When Ru4Sr2Si2AsP (#38) (-3% strain along [010], no Poisson relaxation) is calculated with r2SCAN (remark: without LO-TO splitting), the top zone-centre optical mode is 411 1/cm.